compound; space group; system; method; remark; result; experiment
rhombohedral In4Zn5N6; R-3m; -; HSE06; -; calculated energy gap 0.81 eV; -
trigonal GeSi7O16; P3121; -; r2SCAN; -; "theoretical density 2.86 g/cc; E_compound − E_competing phases 13 meV per atom; E_coh per atom 6.28 eV atom⁻¹"; -
monoclinic InTlS2; C2/c; (001) facet; r²SCAN+rVV10; -; specific surface energy 0.27 J/m²; -
Lu3ScO6; R-3; ion: Cu, by: interstitial, directions: 1; a search for hops corrected in HSE06 (with a learned potential, which alone relaxed some or all structures); -; HSE06 diffusion barrier for interstitial copper along the most favourable path 1.21 eV; -
tetragonal Ag2BaGeS4; I-42m; -; r²SCAN+rVV10; -; "theoretical density 4.95 g/cc; E_compound − E_competing phases -31 meV per atom"; density = 4.93 g/cm³ (tetragonal, calculated from X-ray cell)
cubic AlHfMn2; Fm-3m; (110) facet; r2SCAN; -; specific surface energy 1.70 J/m²; -
orthorhombic Ni2CoSc2Si; Amm2; -; r2SCAN; -; formation energy -0.66 eV atom⁻¹; -
ScTi2Ru3; Cmmm; -; r2SCAN; -; formation energy -0.76 eV atom⁻¹; -
Tl4Cu3CdF12; Im-3; -; r2SCAN; -; formation energy -2.00 eV atom⁻¹; -
hexagonal TaLiO2; P-6m2; -; r2SCAN; -; "theoretical density 9.54 g/cc; E_compound − E_competing phases 16 meV per atom; E_coh per atom 6.35 eV atom⁻¹"; -
monoclinic InPtPdNa2; P2/m; (001) facet; RPBE; on (001), C next to Na and Pt, O to In and Na; "RPBE activation energy for CO2 dissociation from the gas phase 0.63 eV; activation barrier E_a for CO2(ads) dissociation calculated with the RPBE functional 1.65 eV; DFT-RPBE transition state energy for dissociative chemisorption of CO2 0.63 eV"; -
orthorhombic In4LaBa4KO12; Cmmm; -; HSE06; -; "calculated band gap with SOC 2.25 eV; theoretical density 6.27 g/cc; E_compound − E_competing phases 45 meV per atom"; -
orthorhombic MnHfAs; Pnma; -; r2SCAN; -; calculated energy gap 0.00 eV; -
monoclinic WMgO4; C2; -; PBEsol; -; "theoretical density 6.05 g/cc; E_compound − E_competing phases 102 meV per atom"; WMgO4 (monoclinic, P2/c): density = 6.8 g/cm³
monoclinic La6As2Te3Se; C2/m; -; r²SCAN+rVV10; -; "G 36 GPa; Young modulus 91 GPa"; -
monoclinic ZnCs2Te2; C2/m; -; HSE06; -; calculated E_g (direct) 2.71 eV; -
triclinic V3MgO6; P1; -; r²SCAN+U; -; atomic volume 11.2 Å3/atom; -
rock-salt AgI; -; (311) facet; r²SCAN+rVV10; perhaps lowered by a distortion; specific surface energy 0.28 J/m²; -
tetragonal CuNi2Si; I4/mmm; -; RPA on RPBE's orbitals, for r²SCAN's lowest face; -; surface energy in the random phase approximation 1.77 J/m²; -
GaAl3Sb3As; Pmn21; (210) surface; r²SCAN+rVV10; -; ionization energy 5.12 eV; -
monoclinic BeCs2SiTe2Se2; C2; -; r2SCAN; -; "theoretical density 4.05 g/cc; E_compound − E_competing phases 26 meV per atom; E_coh per atom 3.36 eV atom⁻¹"; -
monoclinic IrNi40Te32; Pm; -; r2SCAN; -; "theoretical density 7.89 g/cc; E_compound − E_competing phases 17 meV per atom; E_coh per atom 3.80 eV atom⁻¹; DOS(E_F) 0.61 per eV per atom"; -
trigonal NiAs2O6; P-31m; (10-11) facet; r2SCAN; -; specific surface energy 1.07 J/m²; -
triclinic TcAl7Ag8F32; P-1; -; r2SCAN; -; atomic volume 12.6 Å3/atom; -
Ca3Ti2O7; Cmc21; (001) surface; r2SCAN; -; specific surface energy 1.14 J/m²; -
orthorhombic ZnCdS2; Pna21; -; r2SCAN; -; atomic volume 22.3 Å3/atom; -
Sc2Ga4O9; C2/m; -; HSE06; -; formation energy -2.55 eV atom⁻¹; -
trigonal CaTl2Se2; P-3m1; -; rev-vdW-DF2; -; magnetic moment 0.00 μ_B/atom; -
CaCu5-type Co5Y; -; -; r2SCAN; -; formation energy -0.07 eV atom⁻¹; -
triclinic Co4Mo3NbSi4; P1; -; r2SCAN; -; mean E_vac for a set of vacancies 2.22 eV; -
orthorhombic Co3B; Pnma; (121) facet; r2SCAN; -; work function Φ 4.76 eV; -
orthorhombic Sc6MgC2O6; Cmcm; -; HSE06; -; calculated E_g (direct) 1.15 eV; -